Simulation summary

HISS predicts that the Fe_i defect in beta-silicon nitride (total magnetic moment 3 μB for q = -1 and 2 μB for q = -2, metastable configuration at q = -2) (remark: such values missed their lab check) has an Eem^vert (e⁻ capture, initial q = -1) of 0.22 eV, an E_abs for electron photoemission to the conduction band from q = -2 (vertical) of 1.61 eV, a vertical emission energy for radiative capture of a hole by the defect in charge state -2 of 5.01 eV and a vertical optical transition energy for hole ionization at q = -1 of 6.41 eV.

PBEsol on r2SCAN+rVV10 geometries predicts that an isolated slab of 4 cation layers cleaved from bulk Fm-3m fluorite CeO2 parallel to (111) (nothing adsorbed on either face) (remark: not checked against measurements) has a surface energy per unit area (mean of both faces) of 0.83 J/m2, an energy relative to the bulk cubic (fluorite, Fm-3m) phase of 329.4 meV per cation and a magnitude of the vacuum-level offset between the two faces of 0.00 eV.

r2SCAN-D4//ωB97X-D3(BJ) gives the gas-phase dissociative ionization e⁻ + RuH → Ru⁺ + H + 2 e⁻ (remark: not checked against measurements; includes a large, rough spin-orbit shift; an atom's spin-orbit lowering may be too small) a 0 K thermochemical limit for the reaction of 10.22 eV.

HSE gives the N_i defect in cubic diamond (carbon) (charge 0, spin 1/2, about C2v symmetry, nucleus: C with 1 N at 1.38 Å and 3 C at 1.49 to 1.60 Å, 2.17 Å from the atom with the most spin, mean of 2 alike) an isotropic HFCC for ¹³C of 59.0 MHz, an anisotropic ¹³C HFC A_aniso (A∥ = A_iso + 2A_aniso) of 5.16 MHz, a N↑ − N↓ in the atom's Voronoi cell of 0.036 electrons, a local s-channel spin population (PAW-sphere projection) of 0.008 electrons and a Np↑ − Np↓ in the atom's PAW sphere of 0.022 electrons.

RPBE//rev-vdW-DF2 predicts that Al(CH3CH(CH2)CH3)Cl2* → Al(CH3CH(CH2)CH3)Cl* + Cl* on the Al/Rh-terminated RhAl(110) surface (remark: no saddle was found on the path) has an activation energy along the proposed path, from the adsorbed reactant of 0.13 eV and an Ea,app along the proposed path (gas-phase reactant as reference) of -0.52 eV.

Experimentally, VSi2 (P6222) has a work function of 3.2 eV (298 K). r2SCAN+rVV10//rev-vdW-DF2 predicts that the (11-22) facet of VSi2 (vanadium disilicide) (P6222) (outer planes as cut: VSi2/VSi2/VSi/Si at depths of 0.0/0.3/0.6/0.7 Å) (remark: not checked against measurements) has a WF of 4.66 eV.

HSE06 on r2SCAN geometries gives Bi solute atom at an N lattice site near the I2 SF on (0001) of GaN (gallium(III) nitride) (P63mc) (net charge 0 e) (remark: not checked against measurements) a segregation energy at the site closest to the fault plane (negative = bound) of -0.158 eV.

r²SCAN predicts that the Vac_C–Ti_Si center in 4H-silicon carbide (on a hexagonal C lattice site and a quasi-cubic Si lattice site, total spin moment 0 μB in the 0 charge state and 1 μB in the -1 charge state) (remark: the spin is unsure; a lower electronic state was found; such values missed their lab check) has a spectral width of the emission at T = 0 K (e⁻ capture, initial q = 0) of 0.38 eV and an emission linewidth at 0 K for hole capture by the -1 charge state of 0.37 eV.